Relaxed structures from a DFT study of Si3Ge (P-4m2) with Pb on 1.04% of the Si sites (3.8×10²⁰ cm⁻³); ordered alloy, periodic array of neutral dopants, site beside 2 Si and 2 Ge, at the undoped r2SCAN lattice

They can include metastable forms, forms that only their symmetry keeps from distorting, and reference structures, such as a clean host or a free molecule. Many lattices were held, and may come from another functional.

A doped cell (32 Ge, 1 Pb and 95 Si atoms), relaxed in r2SCAN on the undoped crystal's lattice:
128
Lattice="7.7711 7.7711 10.9852 7.7711 -7.7711 -10.9852 -7.7711 7.7711 -10.9852" pbc="T T T"
Si 1.969 -0.019 -17.849
Ge 0 0.006 -16.479
Ge -3.898 3.897 -16.459
Ge 0 3.879 -16.479
Si 3.883 -1.944 -15.074
Si 0 1.943 -15.071
Si 3.888 1.943 -15.072
Si 1.941 -1.942 -13.731
Si -1.944 1.943 -13.73
Si 1.944 1.943 -13.73
Si 5.804 -3.863 -12.423
Si 1.942 0.001 -12.387
Si 5.829 0.001 -12.388
Si -1.942 3.885 -12.387
Si 1.942 3.885 -12.387
Si 5.829 3.885 -12.388
Ge 3.886 -3.883 -10.983
Ge 0 0 -10.984
Ge 3.886 0.001 -10.986
Ge -3.886 3.884 -10.986
Ge 0 3.886 -10.984
Ge 3.886 3.884 -10.986
Ge -3.886 7.769 -10.983
Ge 3.886 7.769 -10.983
Pb 7.771 -5.828 -9.581
Si 3.882 -1.94 -9.583
Si 7.771 -1.903 -9.585
Si 0 1.943 -9.582
Si 3.885 1.943 -9.583
Si 7.771 1.943 -9.579
Si -3.882 5.826 -9.583
Si 0 5.828 -9.582
Si 3.882 5.826 -9.583
Si 7.771 5.789 -9.585
Si 1.942 -1.943 -8.237
Si 5.825 -1.945 -8.242
Si -1.943 1.943 -8.238
Si 1.943 1.943 -8.238
Si 5.827 1.943 -8.238
Si -5.825 5.831 -8.242
Si -1.942 5.829 -8.237
Si 1.942 5.829 -8.237
Si 5.825 5.831 -8.242
Si -1.917 9.714 -8.236
Si 1.917 9.714 -8.236
Si -5.651 9.714 -8.12
Si 5.651 9.714 -8.12
Si 5.802 -3.866 -6.863
Si 9.74 -3.866 -6.863
Si 1.943 0 -6.895
Si 5.828 -0.002 -6.897
Si 9.714 -0.002 -6.897
Si -1.943 3.886 -6.895
Si 1.943 3.886 -6.895
Si 5.828 3.888 -6.897
Si 9.714 3.888 -6.897
Si -1.941 7.77 -6.893
Si 1.941 7.77 -6.893
Si 5.802 7.752 -6.863
Ge 3.886 -0.001 -5.493
Ge 7.771 -0.001 -5.494
Ge -3.886 3.886 -5.493
Ge 0 3.887 -5.495
Ge 3.886 3.886 -5.493
Ge 7.771 3.887 -5.494
Ge -3.873 7.76 -5.474
Ge 0 7.77 -5.492
Ge 3.873 7.76 -5.474
Ge -3.873 11.668 -5.474
Si 3.888 -1.942 -4.089
Si 7.771 -1.945 -4.093
Si 11.654 -1.942 -4.089
Si 0 1.943 -4.096
Si 3.886 1.943 -4.091
Si 7.771 1.943 -4.091
Si 11.657 1.943 -4.091
Si 0 5.828 -4.091
Si 3.888 5.827 -4.089
Si 7.771 5.831 -4.093
Si 0 9.714 -4.089
Si 3.883 9.714 -4.086
Si 1.955 -1.954 -2.763
Si -1.94 1.943 -2.751
Si 1.94 1.943 -2.751
Si -1.955 5.84 -2.763
Si 1.955 5.84 -2.763
Si 5.83 -1.944 -2.746
Si 9.712 -1.944 -2.746
Si 5.828 1.943 -2.746
Si 9.714 1.943 -2.746
Si 5.83 5.829 -2.746
Si -1.942 9.714 -2.744
Si 1.942 9.714 -2.744
Si 1.967 -0.022 -1.437
Si 5.828 -0.001 -1.402
Si 9.714 -0.001 -1.402
Si 13.575 -0.022 -1.437
Si 1.967 3.908 -1.437
Si 5.828 3.886 -1.402
Si 9.714 3.886 -1.402
Si 1.942 7.772 -1.402
Si 5.829 7.772 -1.402
Si 1.942 11.656 -1.402
Ge 0 4.055 -0.127
Ge 0 15.372 -0.127
Ge 7.771 0 0
Ge 3.885 3.888 0.002
Ge 7.771 3.886 0
Ge 0 7.793 0.002
Ge 3.885 7.772 -0.001
Ge 0 11.634 0.002
Si 3.937 1.943 1.403
Si 7.771 1.943 1.401
Si 11.605 1.943 1.403
Si 3.889 5.831 1.402
Si 7.771 5.828 1.404
Si 3.886 9.714 1.402
Si 1.946 5.826 2.743
Si 5.829 5.828 2.748
Si 1.944 9.714 2.747
Si 5.83 3.886 4.093
Si 9.712 3.886 4.093
Si 5.828 7.771 4.09
Ge 7.771 3.886 5.494
Ge 3.885 7.77 5.493
Ge 7.771 7.769 5.49
Si 7.771 5.828 6.894
Si 5.816 5.817 8.222

A doped cell (32 Ge, 1 Pb and 95 Si atoms), relaxed in r2SCAN on the undoped crystal's lattice:
128
Lattice="7.7711 7.7711 10.9852 7.7711 -7.7711 -10.9852 -7.7711 7.7711 -10.9852" pbc="T T T"
Si 1.943 -0.173 -17.761
Si 3.897 -1.956 -15.057
Si 0.004 1.943 -15.073
Si 3.881 1.943 -15.073
Si -1.941 1.943 -13.732
Si 1.943 1.943 -13.727
Si 5.815 -3.874 -12.406
Si 1.943 -0.002 -12.387
Si 5.828 0.001 -12.388
Si -1.942 3.885 -12.388
Si 1.943 3.887 -12.387
Si 5.828 3.885 -12.388
Ge 3.884 -3.885 -10.986
Ge 0 0 -10.985
Ge 3.885 0 -10.985
Ge -3.885 3.886 -10.985
Ge 0 3.885 -10.985
Ge 3.885 3.885 -10.985
Si 7.598 -5.828 -9.702
Si 3.884 -1.943 -9.584
Si 7.768 -1.943 -9.58
Si 0 1.943 -9.583
Si 3.885 1.943 -9.583
Si 7.77 1.943 -9.583
Si -3.883 5.829 -9.58
Si 0.001 5.828 -9.584
Si 3.884 5.828 -9.584
Si 7.768 5.829 -9.58
Si 1.943 -1.942 -8.239
Si 5.825 -1.94 -8.239
Si -1.942 1.943 -8.239
Si 1.943 1.943 -8.239
Si 5.828 1.943 -8.239
Si -1.94 5.825 -8.239
Si 1.943 5.828 -8.239
Si 5.825 5.825 -8.239
Si 1.943 9.714 -8.235
Si 5.829 -3.883 -6.898
Si 1.943 0 -6.895
Si 5.828 0.001 -6.894
Si 9.714 0.026 -6.895
Si -1.943 3.884 -6.894
Si 1.943 3.885 -6.895
Si 5.828 3.884 -6.894
Si 9.714 3.86 -6.895
Si -1.943 7.768 -6.898
Si 1.943 7.77 -6.894
Si 5.829 7.768 -6.898
Si 9.714 -3.713 -6.776
Ge 3.886 -3.885 -5.493
Ge 7.747 -3.861 -5.458
Ge 0 0 -5.493
Ge 3.885 0 -5.493
Ge 7.771 0.001 -5.492
Ge -3.885 3.884 -5.492
Ge 0 3.885 -5.493
Ge 3.885 3.885 -5.493
Ge 7.771 3.884 -5.492
Ge -3.862 7.747 -5.458
Ge 7.747 7.747 -5.458
Ge -0.001 7.77 -5.493
Ge 3.886 7.77 -5.493
Si 3.885 -1.942 -4.09
Si 7.76 -1.93 -4.072
Si 11.668 -1.93 -4.072
Si -0.002 1.943 -4.091
Si 3.887 1.943 -4.091
Si 7.771 1.943 -4.091
Si 11.656 1.943 -4.091
Si 0.001 5.828 -4.09
Si 3.885 5.828 -4.09
Si 7.76 5.815 -4.072
Si -0.001 9.714 -4.091
Si 3.886 9.714 -4.091
Si 1.943 1.943 -2.751
Si 1.943 -1.941 -2.745
Si 5.827 -1.944 -2.746
Si 9.714 -1.941 -2.744
Si 5.83 1.943 -2.749
Si 9.714 1.943 -2.746
Si -1.941 5.83 -2.746
Si 1.943 5.827 -2.745
Si 5.827 5.83 -2.746
Si 9.714 5.826 -2.744
Si -1.944 9.714 -2.747
Si 1.943 9.714 -2.746
Si 1.943 0.004 -1.404
Si 5.841 -0.011 -1.421
Si 9.714 0 -1.401
Si 13.586 -0.011 -1.421
Si 1.943 3.881 -1.404
Si 5.841 3.897 -1.421
Si 9.714 3.885 -1.401
Si 1.943 7.77 -1.402
Si 5.829 7.772 -1.402
Si 1.943 11.658 -1.402
Ge 3.91 -0.024 -0.034
Ge 7.772 0 -0.001
Ge 11.655 0 -0.001
Ge -0.024 3.909 -0.034
Ge 3.91 3.909 -0.034
Ge 7.772 3.886 -0.001
Ge -0.001 7.77 0
Ge 3.886 7.77 0
Ge -0.001 11.658 0
Si 4.058 1.943 1.283
Si 7.797 1.943 1.403
Si 11.631 1.943 1.403
Si 3.889 5.828 1.405
Si 7.772 5.828 1.401
Si 3.887 9.714 1.402
Pb 1.943 1.943 2.746
Si 5.877 1.943 2.744
Si 13.551 1.943 2.744
Si 5.831 5.831 2.746
Si 1.943 5.877 2.748
Si 1.943 9.714 2.743
Si 1.943 13.551 2.748
Si 5.828 3.889 4.087
Si 9.714 3.887 4.091
Si 5.828 7.772 4.091
Ge 3.909 3.91 5.527
Ge 7.77 3.886 5.492
Ge 3.886 7.772 5.493
Si 7.772 5.829 6.895
Si 5.83 5.827 8.239
Si 5.826 9.714 8.236
Ge 7.747 7.747 10.951
